r2SCAN+D3(BJ) gives Zr4S2Se5Te (P3m1) (-1.5% biaxial strain in the (0001) plane) a computed band gap of 0.00 eV.